[DFT (PBEsol)] SnSi6C (P3m1), neutral carbon-on-silicon antisite (site 2 of 6), 32-atom cell, from the pure elements: formation energy = 1.20 eV